First-principles data

We ran vdW-DF-C09 on HfWN [No. 8] and found that its ΔHf is -1.07 eV/atom.

We ran DFT (PBEsol) on CuBiF4 [No. 65] and found that its ΔHf is -1.75 eV/atom.

When Ag2Mn3VO8 [R-3m] is calculated with r2SCAN meta-GGA (remark: doubtful: it includes the strain energy of another functional's geometry), the ΔHf is -1.70 eV/atom.

When Hg6SeTe5 [No. 10] is calculated with PET-OMAD-S (machine-learned potential), the ΔHf is -0.07 eV/atom.

When Al5PAs4 [No. 160] is calculated with DFT (PBEsol), the ΔHf is -0.46 eV/atom.

We ran DFT (PBEsol) on Sr2TiZrO6 [No. 87] and found that its ΔHf is -3.34 eV/atom.

We ran PET-OMat-S+D3(BJ) (machine-learned potential) on Ge4SSe7 [No. 5] (remark: doubtful: it relaxed to a cell whose proportions differ from the given one's by over 8%) and found that its ΔHf is -0.26 eV/atom.

When CdAl2O4 [R3m] is calculated with MACE-MPA-0 (machine-learned potential), the ΔHf is -2.53 eV/atom. In experiments on CdAl2O4 (phase not stated), the formation enthalpy is -458.8 kcal/mol (298 K).

When Sr2SnRuO6 [I4/m] is calculated with MACE-MPA-0 (machine-learned potential), the ΔHf is -2.10 eV/atom.

We ran PET-MAD-S 1.6 (machine-learned potential) on AgCuPdGe [No. 216] and found that its ΔHf is -0.01 eV/atom.

When Ba2NbSnO6 [No. 25] is calculated with MACE-MPA-0 (machine-learned potential) (remark: doubtful), the ΔHf is -2.62 eV/atom.

We ran MS2 on Ba2CuSe3 [No. 174] (remark: doubtful: it includes the strain energy of another functional's geometry) and found that its ΔHf is -1.06 eV/atom.